DFT results

compound, space group, case, method, maximum PM-phase persistent d-shell moment [Bohr magnetons], largest equal-time local magnetic moment of any d shell [Bohr magnetons]
NbHf2Sb, #123, -, PBEsol+DMFT, 0.098, 1.699
Cu3Co3S8, #166, "Fe replacing Cu (6-fold site), 1/6 substitution", PBEsol+DMFT, 1.125, 1.911
VMnRuCo, F-43m, -, PBEsol+DMFT, 3.424, 3.616
ZrFeCo4, F-43m, "Pt substituting for Fe, 1 in 4", PBEsol+DMFT, 2.680, 2.849